DFT results

bixbyite In2O3 (Ia-3), Hf on In's site next to interstitial O, charge 0, spin 1/2, on the In site with 6 O at a mean 2.19 Å, about C1 symmetry, nucleus: In with 6 O at 2.13 to 2.27 Å, 3.11 Å from the atom with the most spin
functional: HSE06
remark: this charge is never the stable one; the isotropic part lacks core polarization
principal ¹¹⁵In hyperfine value (smallest in size): -45.1 MHz
principal ¹¹⁵In hyperfine value (middle in size): -45.7 MHz
principal ¹¹⁵In hyperfine value (largest in size): -49.3 MHz

InGaZnO4 (P2/m), interstitial F, Ga and Zn ordered in rows, charge +2, spin 3/2, about Cs symmetry, nucleus: In with 6 O at 2.14 to 2.25 Å, 7.38 Å from the atom with the most spin, mean of 2 alike
functional: HSE06
remark: the isotropic part lacks core polarization
principal ¹¹⁵In hyperfine value (smallest in size): -4.11 MHz
principal ¹¹⁵In hyperfine value (middle in size): -4.30 MHz
principal ¹¹⁵In hyperfine value (largest in size): -4.31 MHz